DFT results

According to DFT (r2SCAN), the neutral B interstitial in InCa6O8 (Fm-3m, cubic) (supercell size: 30 atoms) (remark: doubtful: the average over energy may be far from the value at the Fermi level itself, and can even change the other way) has a N(E) within ~0.4 eV of E_F of 0.086 states/eV per atom.
At the DFT-PBEsol level, TiNb3Hf2C6 (C2/m, monoclinic) shows a Debye temperature (elastic) of 693.4 K.